- TaV3 (space group Fm-3m): PBE (remark: doubtful: it includes the strain energy of another functional's geometry) mixing energy relative to V and Ta in the Im-3m structure 46.19 meV per atom